Computed values

DFT-r2SCAN gives Co2NiPdN (space group P4/mmm) an elastic stiffness C11 of 355 GPa, an elastic stiffness C12 of 153 GPa, an elastic stiffness C13 of 139 GPa, an elastic stiffness C33 of 357 GPa, an elastic stiffness C44 of 72.0 GPa and an elastic stiffness C66 of 74.0 GPa.
r²SCAN+rVV10 gives La6As5P (space group C2/m) an elastic stiffness C11 of 130 GPa, an elastic stiffness C12 of 38.1 GPa, an elastic stiffness C13 of 50.6 GPa, an elastic stiffness C22 of 130 GPa, an elastic stiffness C23 of 50.7 GPa and an elastic stiffness C33 of 117 GPa.
r²SCAN+rVV10 gives BaGa2SiSe6 (space group P1) an elastic stiffness C24 of 1.9 GPa, an elastic stiffness C25 of 1.9 GPa, an elastic stiffness C26 of -7.9 GPa, an elastic stiffness C34 of -3.3 GPa, an elastic stiffness C35 of 5.8 GPa and an elastic stiffness C36 of 3.1 GPa.
r²SCAN+rVV10 predicts that AgBiP₂S₆ (space group P1̄, #2) has an elastic stiffness C11 of 78.3 GPa, an elastic stiffness C12 of 14.8 GPa, an elastic stiffness C13 of 20.0 GPa, an elastic stiffness C22 of 48.3 GPa, an elastic stiffness C23 of 18.1 GPa and an elastic stiffness C33 of 51.6 GPa.
DFT-r2SCAN gives ZrAuSb₂ (zirconium gold antimonide) (space group Amm2, #38) (remark: elastically unstable) an elastic stiffness C44 of -6.3 GPa, an elastic stiffness C55 of 0.7 GPa and an elastic stiffness C66 of 70.3 GPa.
r²SCAN+rVV10 predicts that MnSb₄Se₇ (space group C2/m, #12) has an elastic stiffness C46 of -0.5 GPa.
DFT-r2SCAN gives Cu₃ZnV₄O₁₄ (copper zinc vanadium oxide) (space group P1, #1) an elastic stiffness C11 of 98.3 GPa, an elastic stiffness C12 of 62.5 GPa, an elastic stiffness C13 of 65.5 GPa, an elastic stiffness C22 of 103 GPa, an elastic stiffness C23 of 71.3 GPa and an elastic stiffness C33 of 159 GPa.
DFT-r2SCAN predicts that scandium monogermanide (space group I4₁/amd, #141) has an elastic stiffness C11 of 153 GPa, an elastic stiffness C12 of 96.5 GPa, an elastic stiffness C13 of 36.5 GPa, an elastic stiffness C33 of 217 GPa, an elastic stiffness C44 of 41.1 GPa and an elastic stiffness C66 of 103 GPa.
r²SCAN+U predicts that alpha-PbCl2-type manganese(II) fluoride has an elastic stiffness C44 of 32.4 GPa, an elastic stiffness C55 of 14.1 GPa and an elastic stiffness C66 of 46.2 GPa.
r²SCAN+rVV10 gives chalcopyrite MgSnAs2 (space group I-42d) an elastic stiffness C11 of 76.1 GPa, an elastic stiffness C12 of 43.7 GPa, an elastic stiffness C13 of 45.3 GPa, an elastic stiffness C33 of 73.9 GPa, an elastic stiffness C44 of 34.9 GPa and an elastic stiffness C66 of 31.6 GPa.
DFT-r2SCAN gives CaZn11Ge (space group C2/m) an elastic stiffness C46 of -4.1 GPa.
r²SCAN+rVV10 predicts that Ni₃PtTe₈ (nickel platinum telluride) (space group C2/m, #12) has an elastic stiffness C44 of 49.0 GPa, an elastic stiffness C55 of 20.7 GPa, an elastic stiffness C66 of 20.0 GPa, an elastic stiffness C15 of -0.7 GPa, an elastic stiffness C25 of 12.1 GPa and an elastic stiffness C35 of -11.8 GPa.
DFT-r2SCAN predicts that VCrGeC (space group P3̄m1, #164) has an elastic stiffness C11 of 296 GPa, an elastic stiffness C12 of 105 GPa, an elastic stiffness C13 of 108 GPa, an elastic stiffness C33 of 311 GPa, an elastic stiffness C44 of 110 GPa and an elastic stiffness C14 of -4.0 GPa.
DFT-r2SCAN predicts that intermetallic La₃Cu₂In₃ (space group C2/m, #12) has an elastic stiffness C11 of 85.5 GPa, an elastic stiffness C12 of 55.8 GPa, an elastic stiffness C13 of 21.5 GPa, an elastic stiffness C22 of 96.2 GPa, an elastic stiffness C23 of 52.1 GPa and an elastic stiffness C33 of 77.9 GPa.
DFT-r2SCAN predicts that intermetallic Mn₂Pd₃Pt₃ (space group Pmmm, #47) has an elastic stiffness C44 of 91.2 GPa, an elastic stiffness C55 of 85.0 GPa and an elastic stiffness C66 of 99.0 GPa.
DFT-r2SCAN predicts that Sr4CaMg3 (space group Pmmm) has an elastic stiffness C11 of 23.3 GPa, an elastic stiffness C12 of 13.9 GPa, an elastic stiffness C13 of 17.3 GPa, an elastic stiffness C22 of 35.6 GPa, an elastic stiffness C23 of 2.7 GPa and an elastic stiffness C33 of 34.9 GPa.
r²SCAN+U gives Ba₈CoTi₃Si₈O₃₂ (space group P4, #75) an elastic stiffness C16 of -1.5 GPa.
DFT-r2SCAN predicts that aragonite-type europium(II) carbonate has an elastic stiffness C11 of 76.4 GPa, an elastic stiffness C12 of 36.5 GPa, an elastic stiffness C13 of 46.7 GPa, an elastic stiffness C22 of 156 GPa, an elastic stiffness C23 of 59.9 GPa and an elastic stiffness C33 of 112 GPa.
r²SCAN+rVV10 gives CoS₆F₂ (space group P1̄, #2) an elastic stiffness C11 of 41.3 GPa, an elastic stiffness C12 of 14.8 GPa, an elastic stiffness C13 of 2.6 GPa, an elastic stiffness C22 of 64.8 GPa, an elastic stiffness C23 of 20.1 GPa and an elastic stiffness C33 of 63.7 GPa.
DFT-r2SCAN gives La₂MnRhSi₄ (lanthanum manganese rhodium silicide) (space group Amm2, #38) an elastic stiffness C44 of 83.9 GPa, an elastic stiffness C55 of 72.9 GPa and an elastic stiffness C66 of 67.2 GPa.
DFT-r2SCAN predicts that intermetallic MgAg₂Au₈ (space group C2/m, #12) has an elastic stiffness C11 of 174 GPa, an elastic stiffness C12 of 124 GPa, an elastic stiffness C13 of 104 GPa, an elastic stiffness C22 of 161 GPa, an elastic stiffness C23 of 122 GPa and an elastic stiffness C33 of 177 GPa.
r²SCAN+rVV10 predicts that (C₆H₆O₂)(C₁₀H₂N₄) (space group P1̄, #2) has an elastic stiffness C24 of -2.4 GPa, an elastic stiffness C25 of 2.1 GPa, an elastic stiffness C26 of 1.2 GPa, an elastic stiffness C34 of 3.3 GPa, an elastic stiffness C35 of -4.8 GPa and an elastic stiffness C36 of 1.3 GPa.
r²SCAN+U gives Tl₂Ni(SO₄)₂·6H₂O (space group P2₁/c, #14) an elastic stiffness C11 of 41.3 GPa, an elastic stiffness C12 of 22.5 GPa, an elastic stiffness C13 of 25.5 GPa, an elastic stiffness C22 of 50.4 GPa, an elastic stiffness C23 of 16.4 GPa and an elastic stiffness C33 of 47.5 GPa.
r²SCAN+rVV10 predicts that KMo₃Te₃ (potassium molybdenum telluride) (space group P6₃/m, #176) has an elastic stiffness C11 of 42.0 GPa, an elastic stiffness C12 of 17.3 GPa, an elastic stiffness C13 of 18.4 GPa, an elastic stiffness C33 of 193 GPa and an elastic stiffness C44 of 23.7 GPa.
DFT-r2SCAN predicts that zincblende SnGe has an elastic stiffness C11 of 88.9 GPa, an elastic stiffness C12 of 37.4 GPa and an elastic stiffness C44 of 45.7 GPa.
DFT-r2SCAN gives V₃PtB₄ (vanadium platinum boride) (space group Pmmm, #47) an elastic stiffness C11 of 473 GPa, an elastic stiffness C12 of 174 GPa, an elastic stiffness C13 of 203 GPa, an elastic stiffness C22 of 384 GPa, an elastic stiffness C23 of 209 GPa and an elastic stiffness C33 of 447 GPa.
DFT-r2SCAN gives intermetallic BaMg₅Cu₂ (space group Immm, #71) an elastic stiffness C11 of 46.3 GPa, an elastic stiffness C12 of 28.0 GPa, an elastic stiffness C13 of 32.4 GPa, an elastic stiffness C22 of 70.1 GPa, an elastic stiffness C23 of 26.6 GPa and an elastic stiffness C33 of 50.9 GPa.
DFT-r2SCAN gives FeNi5 (space group Amm2) an elastic stiffness C44 of 87.2 GPa, an elastic stiffness C55 of 67.0 GPa and an elastic stiffness C66 of 65.1 GPa.
DFT-r2SCAN predicts that intermetallic Ti₄Rh₅Pt₄ (space group I4/m, #87) has an elastic stiffness C11 of 322 GPa, an elastic stiffness C12 of 169 GPa, an elastic stiffness C13 of 195 GPa, an elastic stiffness C33 of 325 GPa, an elastic stiffness C44 of 136 GPa and an elastic stiffness C66 of 104 GPa.
DFT-r2SCAN predicts that Zr5Te (space group C2/m) has an elastic stiffness C11 of 117 GPa, an elastic stiffness C12 of 97.7 GPa, an elastic stiffness C13 of 72.3 GPa, an elastic stiffness C22 of 142 GPa, an elastic stiffness C23 of 56.6 GPa and an elastic stiffness C33 of 153 GPa.
DFT-r2SCAN gives CeRuSi (cerium ruthenium silicide) (space group P4/nmm, #129) an elastic stiffness C11 of 191 GPa, an elastic stiffness C12 of 71.3 GPa, an elastic stiffness C13 of 37.0 GPa, an elastic stiffness C33 of 101 GPa, an elastic stiffness C44 of 30.2 GPa and an elastic stiffness C66 of 103 GPa.
DFT-r2SCAN predicts that intermetallic La₃Zn₂In₃ (space group Cmcm, #63) has an elastic stiffness C44 of 26.3 GPa, an elastic stiffness C55 of 47.5 GPa and an elastic stiffness C66 of 34.4 GPa.